1. reduced-density amorphous InGaZnO₄ (ρ = 5.24 g cm⁻³), O atom (bonded to 1 In, 1 Ga and 1 Zn at 1.84 to 2.08 Å) (the higher in coupling of 2 such), defect-free, quenched sample 5: r2SCAN meta-GGA (remark: such values missed their lab check; a learned potential made the glass) C_Q(¹⁷O) 4.43 MHz, asymmetry parameter η of the electric field gradient tensor 0.68